Computed values

[a collision-limit estimate on r2SCAN-D4//PBE0-D3(BJ)] the gas-phase reaction MoCl5(py) → MoCl5 + pyridine, py: pyridine (remark: not checked against measurements): upper limit of log10 k∞ (k∞ in s⁻¹) at 200 °C = 7.1, upper limit of log10 k∞ (k∞ in s⁻¹) at 300 °C = 9.1, upper limit of log10 k∞ (k∞ in s⁻¹) at 400 °C = 10.5